DFT results

According to GGA-PBEsol, a thin (100)-oriented layer of Pt2AgZn2 (≈7-Å-thick layer, indices in the ordered crystal's lattice basis) has a work function of 4.77 eV.
According to LDA, AgCrTiS4 (space group P2/m) has a largest spin moment on one atom of 2.873 μB.
At the HISS level, Pd3Ni7 (space group P-6m2) shows a density of states within about 0.4 eV of the Fermi level of 0.297 states/eV per atom, a spin polarisation near the Fermi level of -33.45 % and a largest spin moment on one atom of 1.280 μB.
According to GGA-PBEsol, the (100) surface of GdCo2B2 (space group I4/mmm) (8.8 Å film) has a work function of 4.31 eV.
At the r2SCAN+rVV10 level, a (100)-oriented KNa2VO4 surface (space group I-42m) (t_film = 5.7 Å) shows an electron affinity of 2.16 eV.
According to LDA, a (010)-oriented IrTe5 surface (space group C2/m) (t_film = 6.1 Å) has a work function of 4.92 eV.
According to LDA, ScCu3Ga2 (space group P63/mmc) has a density of states within about 0.4 eV of the Fermi level of 0.363 states/eV per atom.
According to HSE, Ga2GeSe (space group I-42d) has a volume of 24.0 Å³ per atom.